Simulation summary

* amorphous Ga2O3, Ga atom (bonded to 4 O at 1.80 to 1.91 Å), defect-free, quenched sample 6: r2SCAN with semicore states (remark: such values missed their lab check; a learned potential made the glass) ⁷¹Ga QCC (C_Q) -19.9 MHz